DFT results

According to HSE06+D3, Hf3Te2SeH3I3 (space group Cm) has an average bond length from Te to its 6 closest atoms of 2.888 Å and an average bond length from Se to its 6 closest atoms of 2.709 Å.